Computed values

gas-phase reaction BMe2(tBu) → BHMe2 + Me2C=CH2 by r2SCAN-D4//PBE0-D3(BJ) (remark: not checked against measurements) -> ΔrH(298 K) 108.9 kJ mol⁻¹
the gas-phase insertion MoOF4 + SiH2 → MoO(SiH2F)F3 by PW6B95-D3(BJ)//ωB97X-D3(BJ) (remark: the same calculation in ωB97M-V missed its lab check on transition metals' reaction enthalpies) -> reaction enthalpy ΔH_r (298 K) -267.1 kJ mol⁻¹
gas-phase ligand exchange Ir(acac)(CO)2 + AlCl3 → IrCl(CO)2 + Al(acac)Cl2, acac: acetylacetonate by r2SCAN-D4//ωB97X-D3(BJ) (remark: not checked against measurements) -> reaction enthalpy ΔH_r (298 K) -54.1 kJ mol⁻¹
gas-phase ligand exchange Co(acac)2 + BH3 → CoH(acac) + BH2OC(CH3)(CHC(CH3)(O)), acac: acetylacetonate by PBE0-D3(BJ)//ωB97X-D3(BJ) (remark: not checked against measurements) -> reaction enthalpy ΔH_r (298 K) 5.8 kJ mol⁻¹